T-phase (P42/nmc) Hf<sub>0.5</sub>Zr<sub>0.5</sub>O<sub>2</sub> (001) film with 6 layers of metal ions and vacuum on both sides, 3.6 × 3.6 × 5.2 Å cell setting, Hf/Zr ordered in alternate layers, 2 O removed per 26 Å² of each surface and 2 F added per atom removed
functional: HSE06 on r2SCAN+rVV10 geometries
remark: not checked against measurements; the film left that phase as it relaxed, and what it became depends on the search; the k-mesh can miss a band edge
energy from the valence band maximum to the vacuum level (average of both surfaces): 9.43 eV
E<sub>vac</sub> − E<sub>CBM</sub> averaged over both faces: 3.51 eV
calculated energy band gap (counting any surface states): 5.9 eV

unsupported 6-cation-layer HfO<sub>2</sub> (100) slab cleaved from the monoclinic P21/c phase, 1 O replaced by 2 F apiece on each surface per 27 Å² cell
functional: r2SCAN+rVV10
remark: not checked against measurements; the k-mesh can miss a band edge
energy from the valence band maximum to the vacuum level (average of both surfaces): 9.14 eV
E<sub>vac</sub> − E<sub>CBM</sub> averaged over both faces: 4.42 eV
calculated energy band gap (counting any surface states): 4.7 eV

substrate-free ZrO<sub>2</sub> film with a thickness of 8 cation layers, cut parallel to the (011) plane of the polar Pca21 crystal, spontaneous polarization along c, positive termination gains 2 F⁻ and negative termination has 2 O swapped for F, both per 38 Å²
functional: r2SCAN+rVV10
remark: the same calculation in HSE06 missed its lab check; it may have no barrier to the lower form; only metastable; the k-mesh can miss a band edge
ionisation potential from the bulk valence band maximum at the positively polarised face: 6.30 eV
bulk-based ionization potential (IP) of the negative polar face: 5.99 eV